BiRhSe (Pbca) was studied in r²SCAN+rVV10, where its crystal density equals 10.12 g/cm^3, its decomposition energy (negative if stable) equals 17 meV per atom and its cohesive energy equals 4.17 eV atom⁻¹. Experimentally, BiRhSe (pyrite type, P213) has a density of 10.47 g/cm³ (298 K, ordered, X-ray density).
Within Boltzmann equation in PET-MAD, on a structure that the potential relaxed and DFT didn't, NaGaSb₄ (Pnma) (temperature: 300) is found to have an average phonon thermal conductivity at 300 K from Boltzmann transport with an ML potential of 0.87 W/(m K), a lattice thermal conductivity along the most conductive direction at 300 K from the Boltzmann transport equation with a machine-learned potential of 1.65 W/(m K), a lattice thermal conductivity along the least conductive direction at 300 K (BTE, machine-learned potential) of 0.48 W/(m K), a highest-to-lowest directional ratio of lattice thermal conductivity κ_l at 300 K obtained by solving the BTE with a machine learning potential (MLP) of 3.44, a directionally averaged lattice thermal conductivity κ_L of the isotopically pure crystal at 300 K from the phonon BTE with an ML potential of 0.87 W/(m K) and an average phonon linewidth as a percentage of frequency at 300 K from a BTE calculation with a machine learning potential (MLP) of 3.40 %.